First-principles data

Q: What does r²SCAN+rVV10 give for the reaction OH* + H* → O* + H2(g) (elimination from an adsorbed fragment; the group's H leaves with the other site's H, and its O atom bonds to that site) at two neighbouring top atoms (Al-OH and Al-H) on H-precovered AlN(0001), reaction site excepted (3/4 ML H, 1.00 nm² supercell) (remark: the surface rearranged as it relaxed)?
A: The bond distance of the new O-Al bond in the product state is 1.87 Å.

Q: What does ωB97M-V/C-PCM//B3LYP-D4 give for Ga-O bond breaking by acid hydrolysis (H3O⁺, aqueous) in the Ga(OH)2(H2O)-OGa(OH)2(H2O) cluster model of Ga2O3 (3 additional explicit water molecules, 1 M etchant, hydrolysis) (remark: this method missed its lab check; the metal has fewer neighbors than in many solids, so may react far more easily than its film; the metal may hold too few waters; ωB97M-V's barriers on metals are below measured ones; forms with a further bridge, which can be much lower, were left out)?
A: The Gibbs free energy barrier at 25 °C (largest rise from the reactants or any preceding minimum) is 52.6 kJ mol⁻¹ and the log10 of the Eyring rate constant per bond (s⁻¹) at 25 °C and 1 M etchant is 3.6.

Q: What does r2SCAN give for the (210) surface of TiC (space group Fm-3m) (15.5 Å slab, relaxed in the 1×1 cell, cut between atomic planes 0.97 Å apart, with Ti and C outermost on both sides) (remark: may depend on the slab's thickness)?
A: The work function φ is 4.12 eV.
As measured, TiC (Fm-3m) has a work function of 3.5 eV.

Q: What does optB88-vdW//rev-vdW-DF2 give for adsorbed H2 reacting with adsorbed I to give adsorbed HI plus adsorbed H on the Al/Sc-terminated (111) surface of Al3Sc precovered with 6.0 I per nm² (slab cell with a surface area of 1.16 nm²) (remark: the same calculation in rev-vdW-DF2 missed its lab check on clean surfaces' barriers; the barrier may be too high, as the path starts above the reactants' lowest state)?
A: The activation barrier with respect to the separately adsorbed reactants is 1.13 eV and the reverse barrier referenced to the products adsorbed separately is 0.54 eV.

Q: What does r2SCAN give for ZnSe (F-43m) with As on 3.12% of the Se sites (6.9×10²⁰ cm⁻³) (periodic array of neutral dopants, at the undoped r2SCAN lattice, no spin-orbit coupling) (remark: not checked against measurements)?
A: The Fermi-surface spectral weight of the unfolded band is 63 %, the relative As weight in the band's Fermi-surface states is 16 % and the fraction of the band on the replaced host atom prior to doping, at the Fermi surface is 2.4 %.

Q: What does RPBE give for Ni segregant at the N-terminated Rh(111)/WC-type TaN(0001) coincidence interface (solute coverage 1 atom per 1.00 nm², 16:13 coincidence cell, 13.9° rotation, TaN strained 1.5% and 1.5%) (remark: the same calculation in r2SCAN missed its lab check; an idealized interface, with no sites tried inside the TaN; the fracture surfaces are metastable)?
A: The Rice-Wang embrittlement energy per solute atom, signed negative for embrittlers and positive for cohesion enhancers, solute ending up on the TaN fracture surface is 0.38 eV.

Q: What does DD-PBE0 on HSE06 geometries give for Ca on Ga's site next to In on Ga's site in β-Ga2O3 (space group C2/m) (charge +1, spin 1, on the Ga site with 6 O at a mean 2.00 Å and the Ga site with 6 O at a mean 2.00 Å, about C1 symmetry, nucleus: O with 2 Ga at 1.91 to 2.08 Å and 1 Ca at 2.32 Å, with the most spin)?
A: The ¹⁷O hyperfine coupling (Axx + Ayy + Azz)/3 is -28.3 MHz, the anisotropic ¹⁷O hyperfine coupling constant b (A∥ = a + 2b) is -64.2 MHz, the ¹⁷O quadrupole coupling constant is -14.5 MHz and the local spin population from Voronoi analysis is 0.872 electrons.

Q: What does optB88-vdW//rev-vdW-DF2 give for the decomposition of chemisorbed or physisorbed Hf(NH3)Cl3 to surface-bound Hf(NH2)Cl3 and H on Hf/N-terminated HfN(100) (remark: this method puts whole depositions too far uphill)?
A: The reaction energy E_rxn, non-interacting separate adsorbates is -1.81 eV.

Q: What does DD-r²SCAN give for the Ag–Na complex (AgZn–NaZn) in zinc-blende ZnS (space group F-43m) (most stable configuration of each charge state) (remark: the pair may not be bound; not checked against measurements)?
A: The minimum principal component of the elastic dipole tensor, charge state -2, Fermi level at the valence band maximum (positive for expansion) is 8.4 eV, the intermediate principal double-force moment of the defect (elastic dipole, positive = expansive), charge -2, Fermi level at the top of the valence band is 10.4 eV and the P_max(q = -2, EF = E_VBM), largest eigenvalue of the elastic dipole tensor (positive = expansion) is 10.5 eV.

Q: What does r2SCAN give for the La–H complex (La(Al)–H(i)) in alpha-Al2O3 (space group R-3c) (most stable configuration of each charge state) (remark: not checked against measurements)?
A: The minimum principal component of the elastic dipole tensor, charge state -1, Fermi level at the valence band maximum (positive for expansion) is 13.8 eV, the intermediate principal double-force moment of the defect (elastic dipole, positive = expansive), charge -1, Fermi level at the top of the valence band is 44.7 eV and the P_max(q = -1, EF = E_VBM), largest eigenvalue of the elastic dipole tensor (positive = expansion) is 58.3 eV.

Q: What does r2SCAN give for a freestanding NW (wire axis ∥ [2-1-10], D = 0.49 nm) of Pt2Al3 (space group P-3m1) (Al3Pt2 per period, 5 atoms in total) (remark: not checked against measurements; partly reconstructed from the ideal cut)?
A: The energy per atom relative to the bulk crystal at 0 K is 1.483 eV/atom and the surface excess energy based on nominal area at 0 K is 1.83 J/m².

Q: What does r²SCAN molecular dynamics give for the recoil ejection of TiF from the surface of fluorinated anatase TiO2(101), with 5.2 terminal F and 5.2 bridging F per nm² (24.8 eV outward normal kick, whole TiF moiety with shared ligands, anchored by 5 Ti-O and 1 F-Ti bonds, Ti 2.80 Å below the highest atom, 1.16 nm² cell, 0 K, 1 trajectory)?
A: The ΔPE at 6.46 fs is 2.06 eV, the ΔPE at 13.24 fs is 4.60 eV, the ΔPE at 20.48 fs is 6.50 eV, the ΔPE at 27.1 fs is 8.60 eV, the ΔPE at 35.97 fs is 10.81 eV and the ΔPE at 46.32 fs is 11.29 eV.